Crystal; System; Functional; Remark; Result
amorphous SiO2 with 4.1 OH per nm²; "band of the Si-O stretch of OH bonded to Si (mixed with the motion of the slab's own bonds; the lower in wavenumber of 2 such; one mode per cell) at the reacting site before the step O-H* + SiH2I2 → O-SiH2I* + HI, 1.5 nm² cell"; r²SCAN+rVV10; "one small patch, and a learned potential made the glass; less sure, as it couples to atoms that were held"; contribution of the assigned motion to the band 60 %
ionizing collision of an electron with a free AlH(OH) molecule producing Al(OH) + H⁺ + 2e; -; r²SCAN-D4//ωB97X-D3(BJ); not checked against measurements; reaction threshold energy from thermochemistry at 0 K 15.31 eV
clean Ru(0001) surface; "C atom (bonded to H, 2 C and Ru; one of 5 alike) of intact adsorbed (benzene)(1,3-cyclohexadiene)ruthenium, coverage = 0.99/nm2"; r²SCAN ΔSCF on r²SCAN+rVV10 geometries; "its lab check passed, but had no case like this; partly dissociated, with a bond stretched by over 18%; at best metastable, as a reacted form is lower"; C 1s XPS peak position on a Fermi-referenced binding-energy scale calibrated with one measured line 284.12 eV
extra F atom at an interstitial site in a stack of monoclinic HfO2(001) between TaC(001) electrodes; 2.3 angstrom from the electrode's outer atomic plane at interface no. 1, 7.5×10¹³ per square centimetre; hybrid DFT (HSE06); "one site in one model; not checked against measurements"; formation energy at the Fermi energy of the electrode, using the F2 molecule as the chemical potential reference -4.27 eV
SiI2CH3_ads → SiICH3_ads + I_ads on silicon-terminated Mo3Si(110); -; rev-vdW-DF2; not checked against measurements; ΔE_rxn (species adsorbed separately) 0.01 eV
F-43m InP containing 3.1×10²⁰ cm⁻³ of S_P defects (1.56% of P sites); regular array of uncharged dopant atoms, r2SCAN+rVV10-optimized cell of the undoped host, spin-orbit effects omitted; DFT (r2SCAN); "not checked against measurements; the Fermi level is uncertain; the sampled k-points may miss some valleys"; penetration of the Fermi level into the conduction band 0.847 eV
the reaction Co(tmeda)Cl2(g) + 6 SiH3Cl(g) → CoSi2(s) + tmeda(g) + 4 SiCl2(g) + 9 H2(g); tmeda: tetramethylethylenediamine; rev-vdW-DF2; this method missed its lab check, putting depositions too far uphill; "electronic energy change of the reaction, ΔE 2.54 eV; reaction free energy at 200 °C with each gas at 1 bar -2.03 eV; reaction free energy at 300 °C with each gas at 1 bar -2.86 eV; reaction free energy at 400 °C with each gas at 1 bar -3.71 eV"
amorphous Al2O3 surface bearing 7.2 OH groups per nm²; inhibitor layer of methoxytrimethylsilane (bound by SiMe3(OMe) + H* → SiC3H9* + CH4O), cell footprint 1.11 nm²; r²SCAN+rVV10; "this method missed its lab check on layers' densities and losses; one patch of a glass that a learned potential made; sensitive to the site; the slab has a lower form; this layer may not form"; "ΔE per molecule added, θ = 0 → 0.9 nm⁻² -0.53 eV; ΔE per molecule added, θ = 0.9 → 1.8 nm⁻² -0.54 eV; ΔE per molecule added, θ = 1.8 → 2.7 nm⁻² -0.42 eV; ΔE per molecule added, θ = 2.7 → 3.6 nm⁻² 0.25 eV"